{"compound": "La interstitial in a-Ga2O3", "system": "charge +3, mean over cells", "method": "PBEsol on r²SCAN geometries", "remark": "not checked against measurements; a learned potential made the glass", "energy barrier to migrate 10 Å from the most stable site [eV]": 3.52}
{"compound": "extra Mn atom in porous organosilicate dielectric (SiCOH) with 2 CH3 : 3 Si", "system": "charge +1, mean over cells", "method": "r²SCAN+rVV10 on r²SCAN geometries", "remark": "not checked against measurements; the glass is a bond-switching model; a lower path may be missing", "energy barrier to migrate 10 Å from the most stable site [eV]": 0.79}
{"compound": "Na interstitial in a-Ga2O3", "system": "charge +1, mean over cells", "method": "HSE06 on r²SCAN geometries", "remark": "not checked against measurements; a learned potential made the glass", "energy barrier to migrate 10 Å from the most stable site [eV]": 2.42}
{"compound": "La interstitial in a-HfSiO4", "system": "charge +3, mean over cells", "method": "PBEsol on r²SCAN geometries", "remark": "not checked against measurements; a learned potential made the glass; a lower path may be missing; the glass settles at the lowest site, which raises the barrier", "energy barrier to migrate 10 Å from the most stable site [eV]": 3.00}
{"compound": "In interstitial in a-Al2O3", "system": "charge +1, mean over cells", "method": "PBEsol on r²SCAN geometries", "remark": "not checked against measurements; a learned potential made the glass; a lower path may be missing", "energy barrier to migrate 10 Å from the most stable site [eV]": 3.39}